Computed values

luzonite-type Ga₀.₇₅Al₀.₂₅As, interstitial F (Fᵢ), alloy with an ordered atomic arrangement by r²SCAN => Bader charge on F for defect charge state q = +1 -0.86 e, Bader charge on F for defect charge state q = -1 -0.93 e